Calculated properties

According to LDA, Cr2MoZn12 (I4/m) (on the lattice of Cr2MoAu12) (remark: doubtful: the average over energy may be far from the value at the Fermi level itself, and can even change the other way) has a density of states within about 0.4 eV of the Fermi level of 0.532 states/eV per atom.
At the AM05 level, Mg12Zn2In3Ga (P-6) (+3% biaxial strain in the (10-10) plane, other dimensions held) shows a density of states within about 0.4 eV of the Fermi level of 0.412 states/eV per atom.
At the LDA level, URuB4 (No. 65) (+3% strain along the [001] axis, no transverse cell relaxation) shows a density of states within about 0.4 eV of the Fermi level of 1.041 states/eV per atom.
According to HSEsol, Mn6Fe3Co2Ni (No. 8) (Cm configuration, 33% heteroatomic pairs) has a density of states within about 0.4 eV of the Fermi level of 0.824 states/eV per atom.
According to r2SCAN+rVV10, Nb3MoSe2Te6 (P3m1) (-1% uniaxial strain along [1-100]) has a density of states within about 0.4 eV of the Fermi level of 0.645 states/eV per atom, an energy relative to the unstrained cell of 0.878 meV/atom and a uniaxial stress, positive in tension of -1.004 GPa.
At the vdW-DF3-opt2 level, MoSn3S7Te (P3m1) shows a density of states within about 0.4 eV of the Fermi level of 0.418 states/eV per atom.
At the r²SCAN level, CoPt4 (I4/mmm) (spins alternating (001) planes) shows a density of states within about 0.4 eV of the Fermi level of 1.122 states/eV per atom and a largest spin moment on one atom of 2.190 μB.
At the HSE level, Al5Ga3P4As4 (P1) shows a density of states within about 0.4 eV of the Fermi level of 0.217 states/eV per atom.
According to HISS, NbC (No. 194) has a density of states within about 0.4 eV of the Fermi level of 0.304 states/eV per atom, a shear modulus (Hill average) of 174.7 GPa, a Young's modulus (Hill average) of 448.4 GPa, an energy relative to the rocksalt structure of 20.15 meV/atom, a Poisson's ratio (Hill average) of 0.284 and a longitudinal speed of sound in a polycrystal of 8.518 km/s. Measurements on NbC (Fm-3m) find a shear modulus of 182 GPa, a Young's modulus of 580 GPa and a Poisson's ratio of 0.227.
At the GGA-PBEsol level, CrPSiO (No. 26) (spin spiral with a rotation angle of 90°) shows a density of states within about 0.4 eV of the Fermi level of 0.405 states/eV per atom and a largest spin moment on one atom of 3.453 μB.
At the r2SCAN+rVV10 level, AgNi3Cu2 (No. 164) (in the CoNi3Cu2 lattice) shows a density of states within about 0.4 eV of the Fermi level of 0.832 states/eV per atom, a spin polarisation near the Fermi level of -50.84 % and a largest spin moment on one atom of 0.418 μB.
At the TM level, VSn2PtS8 (No. 164) (in the VSn2PtSe8 lattice) shows a density of states within about 0.4 eV of the Fermi level of 0.306 states/eV per atom, a spin polarisation near the Fermi level of 75.26 % and a largest spin moment on one atom of 1.434 μB.
According to HISS, Mn2FePtNi8 (No. 8) (-0.8% isotropic strain within the (100) plane) has a density of states within about 0.4 eV of the Fermi level of 0.185 states/eV per atom, a spin polarisation near the Fermi level of 6.37 % and a largest spin moment on one atom of 4.016 μB.
According to GGA-PBEsol, Ba3Mn2FeO9 (No. 156) (-1.5% isotropic strain within the (0001) plane) has a density of states within about 0.4 eV of the Fermi level of 0.390 states/eV per atom, a spin polarisation near the Fermi level of 34.27 %, a largest spin moment on one atom of 2.891 μB, an energy relative to the unstrained cell of 6.097 meV/atom and a mean in-plane stress, positive in tension of -5.498 GPa.
According to LDA, Hf2Co3Ge (No. 194) has a density of states within about 0.4 eV of the Fermi level of 0.914 states/eV per atom.
At the AM05 level, NiGe2P3 (No. 8) (in the NiSi2P3 lattice) shows a density of states within about 0.4 eV of the Fermi level of 0.252 states/eV per atom.
At the MS2 level, Ti6C5S (C2/m) shows a density of states within about 0.4 eV of the Fermi level of 0.283 states/eV per atom.
At the GFN1-xTB (tight binding) level, NbMo3SSe7 (No. 156) (under biaxial strain of +1.6% in the (0001) plane, other dimensions fixed) shows a density of states within about 0.4 eV of the Fermi level of 0.302 states/eV per atom.
According to rev-vdW-DF2, NbW3Se6Te2 (No. 187) (uniaxially strained by -1.6% along [1-100]) has a density of states within about 0.4 eV of the Fermi level of 0.255 states/eV per atom, an energy relative to the unstrained cell of 1.822 meV/atom and a uniaxial stress, positive in tension of -1.698 GPa.
At the rev-vdW-DF2 level, Ru2In3Pb (No. 47) shows a density of states within about 0.4 eV of the Fermi level of 0.591 states/eV per atom.
According to BLYP, VRu2Ga (P42/mmc) (remark: doubtful) has a density of states within about 0.4 eV of the Fermi level of 0.513 states/eV per atom.
At the SCAN+rVV10 level, Hf3TiC2O2 (No. 164) shows a density of states within about 0.4 eV of the Fermi level of 0.256 states/eV per atom.
According to SOGGA11, CaRuNi3O8 (No. 166) (in the BaRuNi3O8 lattice) has a density of states within about 0.4 eV of the Fermi level of 0.580 states/eV per atom, a spin polarisation near the Fermi level of 19.29 % and a largest spin moment on one atom of 1.360 μB.
At the r²SCAN level, Ti3W3Al2C4 (No. 156) (+1.6% strain along the [0001] axis, no transverse cell relaxation) shows a density of states within about 0.4 eV of the Fermi level of 0.382 states/eV per atom, an energy relative to the unstrained cell of 3.626 meV/atom and a uniaxial stress, positive in tension of 5.994 GPa.
At the LDA level, Fe6C3N2 (No. 166) shows a density of states within about 0.4 eV of the Fermi level of 0.888 states/eV per atom.
At the HSE level, Ti4Mn2Rh4Au2Al3Ga (No. 42) (uniaxially strained by +3% along [010]) shows a density of states within about 0.4 eV of the Fermi level of 0.256 states/eV per atom.
According to GGA-PBEsol, Fe9Al2Pt (No. 164) has a density of states within about 0.4 eV of the Fermi level of 1.027 states/eV per atom, a spin polarisation near the Fermi level of -10.30 %, a shear modulus (Hill average) of 55.76 GPa, a Young's modulus (Hill average) of 149.9 GPa, an elastic constant C11 of 305.2 GPa and an elastic constant C12 of 108.8 GPa.
According to HSE12s, Fe2Co2Cu5Au3 (Cm) (-1.5% biaxial strain in the (001) plane) has a density of states within about 0.4 eV of the Fermi level of 0.236 states/eV per atom, a spin polarisation near the Fermi level of -8.61 % and a largest spin moment on one atom of 3.521 μB.
According to HSE, Sn3Bi2Se3Te3 (C2/m) (+3% biaxial strain in the (010) plane, other dimensions held) has a density of states within about 0.4 eV of the Fermi level of 0.217 states/eV per atom.
According to r²SCAN, Sn4Se5Te3 (No. 156) (in the W4Se5Te3 lattice) has a density of states within about 0.4 eV of the Fermi level of 0.519 states/eV per atom.
At the GGA-PBEsol level, IrPtCo6Si4 (No. 6) (+0.5% isotropic strain within the (001) plane) shows a density of states within about 0.4 eV of the Fermi level of 0.846 states/eV per atom, a spin polarisation near the Fermi level of -14.01 %, a largest spin moment on one atom of 0.677 μB, an energy relative to the unstrained cell of 0.590 meV/atom and a mean in-plane stress, positive in tension of 1.590 GPa.
According to r²SCAN, Mg3PdAu5Zn3 (No. 44) has a density of states within about 0.4 eV of the Fermi level of 0.247 states/eV per atom.